Compound & System & Method & Remark & Shortest bond from adsorbate Ru to surface Rh [Å] \\
\hline
Ru(EtCp)2 adsorbed on bare Rh(111) & adsorbed without dissociation, 1.01/nm² & rev-vdW-DF2 & partly dissociated, with a bond stretched by over 18% & 2.54 \\